Calculated properties

Compound, Space group, Case, Theory, Result
As4BaGe2Sr3, P2_1, -, HSEsol, median energy of the optical transitions 3.664 eV
Pd2SnTi, I4/mmm, "(100) surface, 4.3 Å slab", HSE, work function 4.30 eV